Computed values

When an In₀.₄₃₇₅Ga₀.₅₆₂₅As₀.₈₇₅P₀.₁₂₅/In₀.₆₈₇₅Al₀.₂₅Ga₀.₀₆₂₅As heterostructure, coherently strained to (001)-oriented In₀.₃₇₅Al₀.₆₂₅As is calculated with HSE06 with spin–orbit coupling, the electron barrier from the first layer into the second is 0.0715 eV, the hole barrier from the first layer into the second is 0.0168 eV, the calculated first layer's gap is 0.839 eV and the calculated second layer's gap is 0.927 eV. We ran r2SCAN+rVV10 on rhenium(0001)/orthorhombic perovskite-type lanthanum indate (010) and found that its spacing is 1.99 Å.